Computed values

According to r²SCAN+rVV10, the rhombohedral In3KCl4(10-10) surface (R3m) has a surface formation energy of 0.24 J m⁻².